First-principles data

Calculations on SiHCl₃ + CH₃OH → SiCl₃OCH₃ + H₂ (gas-phase protonolysis) with CCSD(T)//ωB97X-D3(BJ) (remark: the same calculation in ωB97M-V missed its lab check on activation energies) yield an activation enthalpy at 298 K (from separated reactants, singlet path) of 122.8 kJ/mol. Calculations on an O atom (bonded to 1 In and 3 Zn at 1.92 to 2.11 Å) in amorphous oxide of In and Zn in the atomic ratio 1:1 (defect-free, quenched sample 3) with r2SCAN with semicore states (remark: such values missed their lab check; a learned potential made the glass) yield a quadrupole coupling C_Q of ¹⁷O of 1.72 MHz. With transition-state theory on HSE06-D3(BJ)//r2SCAN+rVV10, we obtain for the reaction Si-H* + MoO2Cl2 → Si-MoO2Cl* + HCl at a full inhibitor layer of butylphosphonic acid (bound by BuPO3H2 + H* → PC4H10O3* + H2; 5.1 per nm²) on Si(100)-(2×1):H with one H per dimer atom (1.18 nm² cell, gas at 10 Pa) (remark: not checked against measurements; from a constrained structure, not a true saddle; other bonds change too; with estimated vibrations) a log10 of the rate constant of the reaction from the adsorbed state in s⁻¹ (400 °C) of -19.7. Calculations on CHCHNH on the Ni/Si-terminated NiSi(010) surface (b < a < c setting) with r2SCAN+rVV10//rev-vdW-DF2 (remark: the same calculation in rev-vdW-DF2 missed its lab check) yield a formation energy (against CH4(g), NH3(g) and H2(g)) of 1.46 eV.